Calculated properties

α-Ga2O3 [R-3c], vanadium (V, which isn't a vacancy) on Ga's site / r²SCAN / Bader charge of the V atom in charge state +2: 2.37 e / Bader charge of the V atom in charge state +1: 2.20 e / Bader charge of the V atom in charge state 0: 1.94 e